{"formula": "clean GaSb(110) with adsorbed PH3", "case": "molecularly adsorbed at 0.63 per nm²", "xc": "ωB97M-V//r²SCAN+rVV10", "remark": "the same calculation in r2SCAN+rVV10 missed its lab check", "adsorption energy (negative if bound) [eV]": -0.78}
{"formula": "H2O2/Ni(111), clean surface", "case": "molecularly adsorbed at 1.20 per nm²", "xc": "rev-vdW-DF2", "remark": "the same calculation in r2SCAN+rVV10 missed its lab check; at best metastable, as a reacted form is lower in r2SCAN+rVV10", "adsorption energy (negative if bound) [eV]": -0.56}
{"formula": "RhCl(PF3)2 adsorbed on Rh(111) already carrying 15.9 Zn adatoms per square nanometre", "case": "A = 1.57 nm²", "xc": "optB88-vdW//rev-vdW-DF2", "remark": "the same calculation in rev-vdW-DF2 missed its lab check on clean surfaces; it may split as it lands", "adsorption energy (negative if bound) [eV]": -2.76, "change in adsorption energy from the clean surface (positive if weaker) [eV]": 0.63}
{"formula": "Nb(CH3)3Cl2 adsorbed on Si-terminated NbSi2(10-12) precovered with 3.3 N(CH3)2 per nm²", "case": "1.53 nm² cell", "xc": "rev-vdW-DF2", "remark": "this method missed its lab check on clean surfaces; the layer rearranges into a higher form than its reference, and a lower one may exist; the search may have missed a lower arrangement of the layer", "adsorption energy (negative if bound) [eV]": -0.86, "change in adsorption energy from the clean surface (positive if weaker) [eV]": 0.85}
{"formula": "EtOH adsorbed on fluorinated monoclinic ZrO2(001), with 7.5 bridging F per nm²", "case": "coverage 0.93 per nm², intact", "xc": "RPBE-D3//r²SCAN+rVV10", "remark": "not checked against measurements", "adsorption energy (negative if bound) [eV]": -1.18}
{"formula": "trisilylamine adsorbed on fluorinated bixbyite In2O3(111), with 3.4 bridging F per nm²", "case": "coverage 0.56 per nm², intact", "xc": "r²SCAN+rVV10", "remark": "not checked against measurements; at best metastable, as a reacted form is lower in r2SCAN+rVV10; a bond of the surface opens", "adsorption energy (negative if bound) [eV]": -1.25}
{"formula": "MeOH adsorbed on α-cristobalite SiO2(101) with 4.9 OCH3 per nm²", "case": "molecularly adsorbed at 0.61 per nm²", "xc": "r²SCAN+rVV10", "remark": "not checked against measurements; distant slab atoms move, so it may depend on the cell's size", "adsorption energy (negative if bound) [eV]": -0.50}
{"formula": "HCl adsorbed on Ru(0001) already carrying 5.9 Cl adatoms per square nanometre", "case": "A = 1.02 nm²", "xc": "rev-vdW-DF2", "remark": "this method missed its lab check on clean surfaces", "adsorption energy (negative if bound) [eV]": -0.55}
{"formula": "SiCl4 on Ni/Si-terminated NiSi(111) with 7.8 preadsorbed Ni atoms/nm²", "case": "A = 1.16 nm²", "xc": "RPBE//rev-vdW-DF2", "remark": "the same calculation in rev-vdW-DF2 missed its lab check on clean surfaces", "adsorption energy (negative if bound) [eV]": 0.14}
{"formula": "cyclo[C(CH3)(SiCl3)CHCHCHCH] adsorbed on Si-terminated ZrSi2(021) (axes c < a < b)", "xc": "RPBE//rev-vdW-DF2", "remark": "the same calculation in rev-vdW-DF2 missed its lab check", "adsorption energy (negative if bound) [eV]": 0.37, "formation energy (against CH4(g), SiH4(g), HCl(g) and H2(g)) [eV]": 5.74}
{"formula": "CH3CH2I adsorbed on a (111) iridium surface already carrying 3.1 acetylacetonate groups per square nanometer", "case": "1.61 nm² cell, acac: acetylacetonate", "xc": "optB88-vdW//rev-vdW-DF2", "remark": "the same calculation in rev-vdW-DF2 missed its lab check on clean surfaces; the layer has a lower arrangement that the search missed; the search may have missed a lower arrangement of the layer", "adsorption energy (negative if bound) [eV]": -0.51}
{"formula": "Si3H8 on F-covered, Si-terminated TiSi2(111) (C54 phase, F coverage 13.2 nm⁻²)", "case": "A = 1.36 nm²", "xc": "RPBE//rev-vdW-DF2", "remark": "the same calculation in rev-vdW-DF2 missed its lab check on clean surfaces; the surface itself rearranges; the layer rearranges into a lower form than its reference; it may split as it lands; the layer has a lower arrangement that the search missed; the search may have missed a lower arrangement of the layer; may include a further rebuilding of the surface; the layer is metastable", "adsorption energy (negative if bound) [eV]": 0.26}
{"formula": "WCl6 on CH3-precovered (4.8 nm⁻²) Si-terminated tetragonal WSi2(112)", "case": "A = 1.24 nm²", "xc": "r²SCAN+rVV10//rev-vdW-DF2", "remark": "the same calculation in rev-vdW-DF2 missed its lab check on clean surfaces; includes a transfer of charge that depends on the cell, and is probably overstated", "adsorption energy (negative if bound) [eV]": -1.05}
{"formula": "cyclo-[C(CHCH3)CHCHCHCH] on Al-terminated Ni2Al3(10-11)", "xc": "optB88-vdW//rev-vdW-DF2", "remark": "the same calculation in rev-vdW-DF2 missed its lab check", "adsorption energy (negative if bound) [eV]": -2.87, "formation energy (against CH4(g) and H2(g)) [eV]": 5.35}
{"formula": "PH3/Nb(110), clean surface", "case": "molecularly adsorbed at 0.81 per nm²", "xc": "r²SCAN+rVV10", "remark": "this method missed its lab check; partly dissociated, with a bond stretched by over 18%; at best metastable, as a reacted form is lower in r2SCAN+rVV10", "adsorption energy (negative if bound) [eV]": -2.09}
{"formula": "Co/Si-terminated CoSi2(110) with adsorbed CoF2", "xc": "rev-vdW-DF2", "remark": "this method missed its lab check; some starts fell apart, so it may be short-lived", "adsorption energy (negative if bound) [eV]": -2.69, "formation energy (against Co(s), HF(g) and H2(g)) [eV]": -0.22}
{"formula": "HCN adsorbed on Al-terminated NiAl(100)", "xc": "optB88-vdW//rev-vdW-DF2", "remark": "the same calculation in rev-vdW-DF2 missed its lab check", "adsorption energy (negative if bound) [eV]": -2.52, "formation energy (against CH4(g), NH3(g) and H2(g)) [eV]": 0.58}
{"formula": "ZrCl4 on fluorine-treated hexagonal La2O3(0001), F density 15.0 nm⁻²", "case": "molecularly adsorbed at 0.83 per nm²", "xc": "r²SCAN+rVV10", "remark": "not checked against measurements; one of several forms of this termination; the surface is metastable, as it has a lower form; a bond of the surface opens", "adsorption energy (negative if bound) [eV]": -1.82}
{"formula": "CHF3/Cu(100), clean surface", "case": "molecularly adsorbed at 0.99 per nm²", "xc": "vdW-DF2", "remark": "the same calculation in r2SCAN+rVV10 missed its lab check", "adsorption energy (negative if bound) [eV]": -0.17}
{"formula": "GaMe3 adsorbed on Ge(110), with one H on each top Ge atom", "case": "molecularly adsorbed at 0.74 per nm²", "xc": "rev-vdW-DF2//r²SCAN+rVV10", "remark": "not checked against measurements", "adsorption energy (negative if bound) [eV]": -0.40}
{"formula": "N adsorbed on the clean a-HfO2 surface", "case": "coverage of 0.84 nm⁻²", "xc": "ωB97M-V//r²SCAN+rVV10", "remark": "not checked against measurements; one small patch, and a learned potential made the glass; a bond of the surface opens", "adsorption energy (negative if bound) [eV]": -1.86, "adsorption energy (against half a free N2 molecule) [eV]": 3.14}
{"formula": "CH3Br(ads) on HfSi(210) (Si-term., b < c < a)", "xc": "optB88-vdW//rev-vdW-DF2", "remark": "the same calculation in rev-vdW-DF2 missed its lab check", "adsorption energy (negative if bound) [eV]": -0.90, "formation energy (against CH4(g), HBr(g) and H2(g)) [eV]": -0.17}
{"formula": "adsorbed Si2H6 on tetragonal MoSi2(112) (Si termination, 16.9 F/nm² preadsorbed)", "case": "A = 1.24 nm²", "xc": "r²SCAN+rVV10//rev-vdW-DF2", "remark": "the same calculation in rev-vdW-DF2 missed its lab check on clean surfaces; the surface itself rearranges; the layer has a lower arrangement that the search missed; may include a further rebuilding of the surface", "adsorption energy (negative if bound) [eV]": -0.32, "change in adsorption energy from the clean surface (positive if weaker) [eV]": 0.06}
{"formula": "Ti(OiPr)4 adsorbed on Si0.5Ge0.5(100), with OH on each dimer's Si and H on its Ge, on alternate sides of the row", "case": "molecularly adsorbed at 0.41 per nm²", "xc": "r²SCAN+rVV10", "remark": "not checked against measurements; one random arrangement of the alloy", "adsorption energy (negative if bound) [eV]": -1.30}
{"formula": "O2 adsorbed on a bare anatase TiO2(001) slab", "case": "molecularly adsorbed at 0.78 per nm²", "xc": "RPBE-D3//r²SCAN+rVV10", "remark": "not checked against measurements; the real surface's reconstruction is left out; the surface is metastable, as it has a lower form", "adsorption energy (negative if bound) [eV]": -0.06}
{"formula": "Al(C2H5)2Br on aluminum-terminated D0₂₃-structured ZrAl3(110)", "xc": "r²SCAN+rVV10//rev-vdW-DF2", "remark": "the same calculation in rev-vdW-DF2 missed its lab check; some starts fell apart, so it may be short-lived", "adsorption energy (negative if bound) [eV]": -1.82, "formation energy (against Al(s), HBr(g), CH4(g) and H2(g)) [eV]": 0.18}
{"formula": "Ru(CO)4 adsorbed on Al-terminated RuAl(100) precovered with 14.9 Al per nm²", "case": "1.07 nm² cell", "xc": "r²SCAN+rVV10//rev-vdW-DF2", "remark": "the same calculation in rev-vdW-DF2 missed its lab check on clean surfaces; the layer is metastable", "adsorption energy (negative if bound) [eV]": -3.83}
{"formula": "C2H4* on rutile SnO2(110) fluorinated with 4.7 on-top and 4.7 bridging F per nm²", "case": "molecularly adsorbed at 0.78 per nm²", "xc": "rev-vdW-DF2//r²SCAN+rVV10", "remark": "not checked against measurements; depends on the slab's thickness", "adsorption energy (negative if bound) [eV]": -0.44}
{"formula": "H2* on Al/Sc-terminated Al3Sc(111) precovered with 6.0 I*/nm²", "case": "A = 1.16 nm²", "xc": "r²SCAN+rVV10//rev-vdW-DF2", "remark": "the same calculation in rev-vdW-DF2 missed its lab check on clean surfaces", "adsorption energy (negative if bound) [eV]": -0.04}
{"formula": "EtSH adsorbed on bare zinc-blende ZnS(110)", "case": "molecularly adsorbed at 0.82 per nm²", "xc": "RPBE-D3//r²SCAN+rVV10", "remark": "the same calculation in r2SCAN+rVV10 missed its lab check", "adsorption energy (negative if bound) [eV]": -0.93}
{"formula": "hexafluorobutadiene adsorbed on bare GaN(10-10)", "case": "molecularly adsorbed at 1.01 per nm²", "xc": "RPBE-D3//r²SCAN+rVV10", "remark": "not checked against measurements", "adsorption energy (negative if bound) [eV]": -2.59}
{"formula": "SiH2(NEt2)2 adsorbed on bare GaAs(110)", "case": "molecularly adsorbed at 0.55 per nm²", "xc": "ωB97M-V//r²SCAN+rVV10", "remark": "the same calculation in r2SCAN+rVV10 missed its lab check", "adsorption energy (negative if bound) [eV]": -1.23}